Pd2 Pt1 Zn1 (space group P4/mmm); r2SCAN; magnitude of e²qQ/h at the Zn site: 3.30 MHz; highest pure quadrupole resonance frequency of zinc: 0.990 MHz
Ba2 Cl1 F7 Mn1 Ni1 (space group P2₁/m); r2SCAN+U; magnitude of e²qQ/h at the Mn site: 30.9 MHz; highest pure quadrupole resonance frequency of manganese: 9.25 MHz; electric field gradient (EFG) V_zz at chlorine nuclei: 8.73 ×10²¹ V/m²; EFG asymmetry (Cl): 0.19; magnitude of e²qQ/h at the Cl site: 17.2 MHz; highest pure quadrupole resonance frequency of chlorine: 8.67 MHz